DFT results

We ran r²SCAN with semicore states on an O atom (bonded to 1 In and 2 Ga at 1.93 to 2.17 Å) in amorphous phase of In-Ga-Zn-O with 2:3:1 cation stoichiometry (melt-quench model no. 4, without defects) (remark: such values missed their lab check; a learned potential made the glass) and found that its ¹⁷O quadrupolar coupling constant C_Q is 1.95 MHz.

When an O atom (bonded to 3 Ga at 1.81 to 1.94 Å) in amorphous Ga-Zn-O with Ga:Zn = 5:1 (melt-quench model no. 5, without defects) is calculated with LAK on r²SCAN geometries (remark: such values missed their lab check; a learned potential made the glass), the ¹⁷O quadrupolar coupling constant C_Q is 4.72 MHz.

When an O atom (bonded to 2 Ga and 1 Zn; 3.75 Å from the defect) at an O vacancy holding one H (charge +1; as H on metal; the missing O was bonded to 1 In, 1 Ga and 2 Zn; nearest metals Ga at 1.9 Å, Zn at 2.3 Å, In at 2.5 Å, Zn at 2.6 Å and Ga at 3.2 Å) in amorphous In-Ga-Zn oxide (In:Ga:Zn = 3:2:1) is calculated with LAK on r²SCAN geometries (remark: such values missed their lab check; a learned potential made the glass; includes a lasting rearrangement of the glass), the ¹⁷O quadrupolar coupling constant C_Q is 5.04 MHz.

When an O atom (bonded to 2 Ga and 1 Zn; 3.20 Å from the defect) at an O vacancy holding one H (charge +1; as H on metal; the missing O was bonded to 1 In, 2 Ga and 1 Zn; nearest metals Ga at 1.8 Å, Zn at 2.1 Å, Ga at 2.3 Å, In at 2.4 Å and Ga at 3.5 Å) in amorphous phase of In-Ga-Zn-O with 1:4:1 cation stoichiometry is calculated with LAK on r²SCAN geometries (remark: such values missed their lab check; a learned potential made the glass), the ¹⁷O quadrupolar coupling constant C_Q is 3.91 MHz.

We ran LAK on r²SCAN geometries on an O atom (bonded to 3 In; 3.40 Å from the defect) at an O vacancy (charge 0; the missing O was bonded to 1 In and 2 Ga; nearest metals Ga at 1.5 Å, In at 1.5 Å, Ga at 2.5 Å, Ga at 3.3 Å and In at 3.4 Å) in amorphous In-Ga-O with In:Ga = 1:2 (remark: such values missed their lab check; a learned potential made the glass) and found that its ¹⁷O quadrupolar coupling constant C_Q is 4.39 MHz.

When an O atom (bonded to 3 In and 1 Zn; 3.96 Å from the defect) at interstitial H (charge -1; as H on metal; nearest metals In at 1.9 Å, In at 1.9 Å, In at 2.5 Å, In at 3.1 Å and In at 3.4 Å) in amorphous In-Zn-O with In:Zn = 2:1 is calculated with HSE06 on r²SCAN geometries (remark: such values missed their lab check; a learned potential made the glass; the structure isn't a minimum in HSE06; usually not the lowest form at this charge; includes a lasting rearrangement of the glass; the sign means little, as η is near 1), the ¹⁷O quadrupolar coupling constant C_Q is -1.67 MHz.

When an O atom (bonded to 3 Ga; 3.67 Å from the defect) at interstitial H (charge +1; as a hydroxyl; nearest metals Ga at 2.4 Å, In at 2.6 Å, Ga at 2.7 Å, Ga at 2.9 Å and Ga at 3.0 Å) in amorphous In-Ga-O with In:Ga = 1:5 is calculated with r2SCAN (remark: such values missed their lab check; a learned potential made the glass), the ¹⁷O quadrupolar coupling constant C_Q is 4.32 MHz and the electric field gradient asymmetry parameter is 0.44.

We ran r²SCAN with semicore states on an O atom (bonded to 1 In and 2 Ga at 1.84 to 2.17 Å) in amorphous In-Ga-O with In:Ga = 2:1 (melt-quench model no. 7, without defects) (remark: such values missed their lab check; a learned potential made the glass) and found that its ¹⁷O quadrupolar coupling constant C_Q is 4.57 MHz.

When an O atom (bonded to 1 Ga and 3 Zn; 3.03 Å from the defect) at an O vacancy (charge 0; the missing O was bonded to 2 Ga and 2 Zn; nearest metals Zn at 1.6 Å, Zn at 1.6 Å, Ga at 1.9 Å, Ga at 2.5 Å and Ga at 3.5 Å) in amorphous Ga-Zn-O with Ga:Zn = 2:1 is calculated with LAK on r²SCAN geometries (remark: such values missed their lab check; a learned potential made the glass), the ¹⁷O quadrupolar coupling constant C_Q is -1.40 MHz.

We ran LAK on r²SCAN geometries on an O atom (neighbours Ga at 1.88 Å (which has 4 O), Ga at 1.98 Å (5 O), In at 2.20 Å (5 O), In at 2.61 Å (5 O); 2.25 Å from the defect) at an O vacancy (charge 0; the missing O was bonded to 3 In and 1 Ga; nearest metals In at 1.7 Å, In at 2.0 Å, In at 2.4 Å, Ga at 2.4 Å and Ga at 3.4 Å) in amorphous In-Ga oxide (In:Ga = 1:1) (remark: such values missed their lab check; a learned potential made the glass) and found that its ¹⁷O quadrupolar coupling constant C_Q is 3.85 MHz and its electric field gradient asymmetry parameter is 0.56.

When an O atom (bonded to 2 Ga and 1 Zn; 3.33 Å from the defect) at an O vacancy holding two H (charge +2; as one H on metal and a hydroxyl; the missing O was bonded to 2 Ga and 1 Zn; nearest metals Ga at 1.5 Å, Zn at 2.4 Å, Ga at 2.5 Å, Zn at 3.1 Å and Zn at 3.3 Å) in amorphous Ga-Zn-O with Ga:Zn = 1:1 is calculated with r2SCAN (remark: such values missed their lab check; a learned potential made the glass), the ¹⁷O quadrupolar coupling constant C_Q is -4.33 MHz and the electric field gradient asymmetry parameter is 0.81.

We ran r2SCAN on an O atom (bonded to 2 Ga and 1 Zn; 2.67 Å from the defect) at interstitial H (charge -1; as a hydroxyl; nearest metals Ga at 2.4 Å, Ga at 2.6 Å, Zn at 2.6 Å, Zn at 2.8 Å and Zn at 3.0 Å) in amorphous Ga-Zn-O with Ga:Zn = 1:2 (remark: such values missed their lab check; a learned potential made the glass; metals trap two of the electrons, and in HSE06 such forms are almost never as stable as charge +1; the sign means little, as η is near 1) and found that its ¹⁷O quadrupolar coupling constant C_Q is 4.94 MHz and its electric field gradient asymmetry parameter is 0.99.